First-principles data

[r2SCAN+rVV10] chalcopyrite CdSnP2 [I-42d], (101)-oriented surface: E_surf = 0.8 J m-2
[r2SCAN meta-GGA] LaAgNb2O7 [I-4m2], (001) surface (remark: may be polar): E_surf = 1.1 J m-2
[r2SCAN meta-GGA] Ca2Pd4Ge3 [Cmce], (041)-oriented surface: E_surf = 1.0 J m-2
[r2SCAN meta-GGA] Mn2NiPtSb2 [R3m], (01-18) surface: E_surf = 1.2 J m-2
[r2SCAN+rVV10] P [C2/m], (22-1) surface: E_surf = 0.1 J m-2
[r2SCAN meta-GGA] NiRh3Zn4 [P4/mmm], (111) surface, no spin: E_surf = 2.0 J m-2
[r2SCAN meta-GGA] Ag2CdSiSe3S [Cm], (001) surface (remark: may be polar): E_surf = 1.0 J m-2
[r2SCAN+rVV10] Sm4InS2 [Cmcm], (023)-oriented surface: E_surf = 1.1 J m-2
[r2SCAN+rVV10] Cd3MnTe4 [Pmm2], (100)-oriented surface: E_surf = 0.4 J m-2
[r2SCAN+rVV10] RbNaPbO3 [Cmcm], (110)-oriented surface: E_surf = 0.5 J m-2
[r2SCAN+rVV10] In2GeI8 [C2/m], (310)-oriented surface: E_surf = 0.1 J m-2
[r2SCAN+rVV10] BI3 [P63/m], (30-34)-oriented surface: E_surf = 0.1 J m-2